formula, symmetry, case, theory, result
niobium disilicide (NbSi2), "P6222, hexagonal", rhenium substituting for silicon (Re_{Si}), r2SCAN, "partial charge on rhenium from Bader analysis -0.64 e; Re site moment, m(Re) 0 μ_B; relaxation volume 4.6 Å3; minimum Re-Si distance 2.58 Å; minimum Re-Nb distance 2.65 Å"
hafnium diboride (HfB2), "P6/mmm, hexagonal", "vacancy-mediated rhenium diffusion, substitutional on the Hf site, paired with V_Hf", r2SCAN, "QB(Re, TS) from Bader charge analysis 0.21 e; Re magnetic moment at the saddle point 0 μ_B; transition-state relaxation volume -0.2 Å3; minimum Re-B distance at the transition state 2.32 Å; minimum Re-Hf distance at the transition state 2.60 Å"